Simulation summary

four-coordinate vacancy with one Mg neighbor in the polar phase of HfO2 at a relative chemical potential Δμ(O) of −4.5 eV / r2SCAN (Freysoldt) / depth of the first electron: 1.71 eV / optical depth of the first electron: 2.83 eV / correlation energy U: 0.350 eV / binding energy: 1.21 eV